Within DFT (r2SCAN), FeTl<sub>12</sub> (Im-3, No. 204) is found to have a cell volume per atom of 28.6 Å³/atom. Within PET-MAD-S 1.6 (machine-learned potential), La<sub>4</sub>PTe<sub>3</sub> (Cmmm, No. 65) is found to have a cell volume per atom of 32.5 Å³/atom.